Q: What does optB86b-vdW give for SiSe in Pnma?
A: The volumetric mass density is 4.13 g/cc, the E_compound − E_competing phases is 148 meV per atom and the total density of states (TDOS) at EF is 0.03 per eV per atom.

Q: What does r2SCAN+rVV10 give for In6Se3S2 in P21/m?
A: The volumetric mass density is 5.22 g/cc, the E_compound − E_competing phases is 124 meV per atom and the cohesive energy of the solid is 3.23 eV per atom.

Task: estimate the r2SCAN+U result for MgFeGaO4 in Imma.
Answer: volumetric mass density 4.78 g/cc and E_compound − E_competing phases 38 meV per atom

Q: What does r2SCAN+rVV10 give for Cu2ZnSiTe2S2 in C2?
A: The volumetric mass density is 5.19 g/cc, the E_compound − E_competing phases is 51 meV per atom and the cohesive energy of the solid is 3.63 eV per atom.

Q: What does DFT (r2SCAN) give for YPdAl4Ge2 in R-3m?
A: The volumetric mass density is 4.81 g/cc, the E_compound − E_competing phases is -53 meV per atom, the cohesive energy of the solid is 4.41 eV per atom and the total density of states (TDOS) at EF is 0.19 per eV per atom.

Q: What does r2SCAN+rVV10 give for CuAlTeSe in Cc?
A: The volumetric mass density is 5.12 g/cc, the E_compound − E_competing phases is 15 meV per atom and the cohesive energy of the solid is 3.82 eV per atom.

Task: estimate the DFT (r2SCAN) result for scheelite-type KTcO4.
Answer: volumetric mass density 3.31 g/cc, E_compound − E_competing phases -157 meV per atom and cohesive energy of the solid 4.93 eV per atom

Q: What does DFT (r2SCAN) give for Sc4AsS2 in Cmcm?
A: The volumetric mass density is 3.94 g/cc, the E_compound − E_competing phases is 11 meV per atom, the cohesive energy of the solid is 5.23 eV per atom and the total density of states (TDOS) at EF is 0.54 per eV per atom.

Q: What does vdW-DF-cx give for HfSb in Cmcm?
A: The volumetric mass density is 11.16 g/cc, the E_compound − E_competing phases is 13 meV per atom and the total density of states (TDOS) at EF is 0.57 per eV per atom.

Q: What does DFT (r2SCAN) give for Zr3InN in Pm-3m?
A: The volumetric mass density is 7.29 g/cc, the E_compound − E_competing phases is 98 meV per atom, the cohesive energy of the solid is 5.81 eV per atom and the total density of states (TDOS) at EF is 0.81 per eV per atom.

Q: What does r2SCAN+rVV10 give for CaY3 in P-6m2?
A: The volumetric mass density is 3.65 g/cc, the E_compound − E_competing phases is 40 meV per atom, the cohesive energy of the solid is 3.77 eV per atom and the total density of states (TDOS) at EF is 0.73 per eV per atom.

Q: What does DFT (r2SCAN) give for CuInGeSe4 in I-4?
A: The volumetric mass density is 5.22 g/cc, the E_compound − E_competing phases is -5 meV per atom and the cohesive energy of the solid is 3.36 eV per atom.